{"compound": "Ti₂VZn intermetallic", "space_group": "#123", "method": "r²SCAN", "TN [K]": 309, "magnetic transition temperature (MFA) [K]": 614, "paramagnetic Curie temperature θp [K]": -329, "total magnon bandwidth W_mag [meV]": 287, "maximum magnon velocity [km s⁻¹]": 35}